Computed values

DFT (r2SCAN) run on PbLaSbO6 (P6322) finished: average volume per atom = 15.0 Å^3/atom
DD-RSH-CAM with spin-orbit coupling run on Ag2GeS3 (Cc) finished: computed difference between the lowest direct and fundamental band gaps (E_dir − E_g) in DD-RSH-CAM = 0.10 eV
r2SCAN+U run on LiMn2AsO6 (P1) finished: formation enthalpy = -1.90 eV atom⁻¹
r2SCAN+rVV10 run on Rb2Ag2GeSe4 (Ibam) finished: average volume per atom = 27.6 Å^3/atom
r2SCAN+rVV10 run on KNi2CrO6 (P-31m) finished: mass per unit volume = 3.85 g/cm3, signed distance to the hull of all other phases (positive above) = 111 meV atom⁻¹, E_coh = 4.73 eV atom⁻¹
r2SCAN+rVV10 run on CsNa2Bi (Pmmn) finished: average volume per atom = 39.8 Å^3/atom
DFT (r2SCAN) run on PdCrO4 (Imma) finished: computed band-gap energy = 0.75 eV
DFT (r2SCAN) run on kieserite (MgSO4·H2O) finished: mass per unit volume = 2.58 g/cm3, signed distance to the hull of all other phases (positive above) = -27 meV atom⁻¹, E_coh = 4.41 eV atom⁻¹ [lab value: density = 2.57 g/cm³ (monoclinic, 298 K)]